Calculated properties

At the r2SCAN level, the complex formed by Y substituting for Al and Ge substituting for Al in wurtzite aluminum nitride (q = +1) (remark: such values missed their lab check) shows an initial-state ΔBE(N 1s) vs. defect-free crystal (single atom at r = 1.2 Å from defect center) of 0.88 eV, an initial-state ΔBE(N 1s) vs. defect-free crystal (single atom at r = 2.4 Å from defect center) of 1.50 eV, an initial-state ΔBE(N 1s) vs. defect-free crystal (single atom at r = 2.5 Å from defect center) of 1.44 eV, an initial-state N 1s core-level binding-energy shift relative to the perfect crystal (single atom 2.7 Å from the defect center, lower value of the 2 inequivalent sites at that distance) of -0.03 eV, an initial-state chemical shift of the nitrogen 1s binding energy, referenced to the perfect lattice, for the atom with the higher value of 2 distinct kinds lying 2.7 Å from the centre of the defect of 0.17 eV and an initial-state N 1s core-level binding-energy shift relative to the perfect crystal (single atom 3.3 Å from the defect center, lower value of the 2 inequivalent sites at that distance) of 0.88 eV.
At the optB88-vdW//rev-vdW-DF2 level, the reaction 5 Ta(CH3)3Cl2(g) + 7/2 H2(g) + 6 NH3(g) → Ta5N6(s) + 15 CH4(g) + 10 HCl(g) (remark: this method missed its lab check, putting depositions too far uphill) shows an electronic energy change of the reaction, ΔE of -12.67 eV, a reaction free energy ΔG(T = 200 °C, p_i = 1 bar for each gas) of -17.71 eV, a reaction free energy ΔG(T = 300 °C, p_i = 1 bar for each gas) of -18.63 eV and a reaction free energy ΔG(T = 400 °C, p_i = 1 bar for each gas) of -19.51 eV.
According to LAK on r2SCAN geometries, an H atom (neighbours Zn at 1.82 Å (which has 3 O), In at 2.05 Å (5 O); nearest O at 2.47 and 2.51 Å) at an O vacancy with one H 2.5 Å away (charge -1; as H on metal; the missing O was bonded to 2 In, 1 Ga and 1 Zn; the metals nearest to the vacant site are In at 1.6 Å, Ga at 1.7 Å, Zn at 2.3 Å, In at 2.6 Å and In at 3.5 Å) in amorphous mixed oxide of indium, gallium and zinc in the atomic proportions 2:3:1 (remark: such values missed their lab check, which had only other elements; a learned potential made the glass; metals trap two of the electrons, and in HSE06 such forms are almost never as stable as charge +1) has an electric quadrupole coupling constant C_Q of the ²H nucleus of 0.035 MHz and a η (EFG) of 0.54.
According to r2SCAN ΔSCF on r2SCAN+rVV10 geometries, a C atom (bonded to H and 2 C) of intact adsorbed acetylacetone (enol) on clean (111)-oriented Cu2O surface (coverage 0.81 × 10¹⁴ cm⁻²) (remark: its lab check passed, but had no case like this; another termination may be more stable; the surface is metastable, as it has a lower form; includes a rearrangement of the slab; less sure, as electrons probably drifted into a level that the hole pulls down) has a C 1s core ionization energy (relative to the vacuum level of the surface with no adsorbate, calibrated using one experimental peak) of 290.16 eV.